At the r2SCAN+SOC level, a tantalum-on-titanium substitution (TaTi) (next to 6 Ga, 2 Ti and 4 Zn) in Ga5Zn2Ti5 (C2/m, monoclinic) (10% Ta doping) shows a density of states within about 0.4 eV of the Fermi energy of 0.526 states/eV per atom.
According to r2SCAN+SOC, the Ga3AuSc2(11-20) surface (P3m1, trigonal) (8.6 Å slab) (remark: doubtful: it includes the strain energy of another functional's geometry) has a surface energy per unit area of 1.5 J m⁻².